The reaction C-H* + RuO4 → C-(RuO4·H)* at a full inhibitor layer of butylphosphonic acid (bound by BuPO3H2 + OH* → PC4H10O3* + H2O; 0.7 per nm²) on SiOCH, modeled as methylated amorphous SiO2 with 2.8 Si-CH3 and 1.4 OH per nm² (1.45 nm² cell) was studied in r²SCAN+rVV10 (remark: not checked against measurements; one patch of a glass that a learned potential made; the slab may have a lower form), where its ΔE_TS (vs. separated reactants) equals 0.90 eV, its activation barrier from the adsorbed state equals 1.33 eV, its ΔE_TS, inhibited minus uninhibited surface, each at its best site equals 0.12 eV and its reaction energy with the products still adsorbed, referenced to the separated reactants equals -0.91 eV.